DFT results

cubic NbO3Sr, at 5 GPa; PBE (remark: without LO-TO splitting); top zone-centre optical mode 620 cm⁻¹